Calculated properties

triclinic Rb4In2S5 (space group P-1) was studied in AMSET (on r²SCAN's bands), where its μn (photodiode) equals 16.3 cm²/Vs and its μh (photodiode) equals 0.2 cm²/Vs.
Within AMSET (on r²SCAN's bands), scheelite-type hafnium germanate is found to have a μn (photodiode) of 37.5 cm²/Vs and a μh (photodiode) of 7.6 cm²/Vs.